* TaRu3Ge2 in P4/mmm, +1.6% uniaxial strain along [001]: HSEsol computed energy band gap 0.0 eV
* cobalt tribromide in No. 12: DFT (LDA) computed energy band gap 0.5 eV
* Sc2InN3 in No. 164, at 2 GPa: DFT-HSE06 computed energy band gap 2.1 eV
* Cu2ZrP2 in P-3m1: HSE12s+SOC computed energy band gap 0.0 eV
* TiSi2C3 in P3m1: MS2 computed energy band gap 1.4 eV
* ZrAuZn4 in No. 191: mBEEF computed energy band gap 0.0 eV
* BeHgMnSe3 in No. 44: DFT-HSE06 (remark: not the ground state) computed energy band gap 1.3 eV
* Sc6GaN7 in R-3: DFT-HSE06 computed energy band gap 1.4 eV